Simulation summary

La5Ag3 (space group I4/mcm), (1 0 2) surface by DFT (r2SCAN) -> work function 2.89 eV
ScTi2Ga4 (space group I4/mmm), (101) surface by DFT (r2SCAN) -> work function 4.52 eV
Pd6Au5Ge (space group Immm), (0 1 2) surface by DFT (r2SCAN) -> work function 4.90 eV
CaB2C2 (space group I4/mcm), (0 0 1) surface by DFT (r2SCAN) -> work function 1.30 eV
Zr5CdPb3 (space group P63/mcm), (11-20) surface by DFT (r2SCAN) -> work function 3.94 eV
HfZrC (space group C2/m), (1 0 0) surface by DFT-PBEsol -> work function 4.42 eV
Ca5Si3 (space group I4/mcm), (0 0 1) surface by DFT (r2SCAN) -> work function 3.90 eV
Ni2Ge (space group P63/mmc), (10-13) surface, ISPIN = 1 by DFT (r2SCAN) -> work function 4.69 eV
Mg2Ni2H5 (space group P4/mmm), (1 0 2) surface, ISPIN = 1 by DFT (r2SCAN) -> work function 3.95 eV
ZrIrZn (space group Cmcm), (021) surface by DFT (r2SCAN) -> work function 3.44 eV
Ti5SnSb2 (space group I4/mcm), (1 1 1) surface by DFT (r2SCAN) -> work function 4.04 eV
HfTa3N6 (space group P21/m), (2 0 -1) surface by DFT (r2SCAN) -> work function 4.00 eV
La3Al2Ge2 (space group Immm), (0 0 1) surface by DFT (r2SCAN) -> work function 2.26 eV
Hf2Fe3Si (space group P63/mmc), (10-10) surface by r²SCAN+rVV10 -> work function 4.15 eV
Ti6In2O (space group C2/m), (1 0 0) surface by DFT (r2SCAN) -> work function 4.31 eV
Mn2VAl (space group Fm-3m), (331) surface by DFT (r2SCAN) -> work function 3.97 eV
HfCoSi3 (space group Cmmm), (1 1 1) surface, ISPIN = 1 by DFT (r2SCAN) -> work function 4.33 eV
ScPd2Si2 (space group I4/mmm), (102) surface by DFT (r2SCAN) -> work function 4.19 eV
ZrZn (space group Pm-3m), (111) surface by DFT (r2SCAN) -> work function 3.90 eV
Cu4S3Br (space group Pmn21), (0 1 0) surface by DFT (r2SCAN) -> work function 5.87 eV
V8MoCr2 (space group C2/m), (1 1 2) surface by DFT (r2SCAN) -> work function 4.65 eV
Hf2NbAl (space group Cmcm), (0 0 1) surface by DFT (r2SCAN) -> work function 4.31 eV
Hf2CoIn (space group Fm-3m), (1 1 0) surface by DFT (r2SCAN) -> work function 4.28 eV
ThMo2Si2C (space group P4/mmm), (1 0 2) surface by DFT (r2SCAN) -> work function 3.95 eV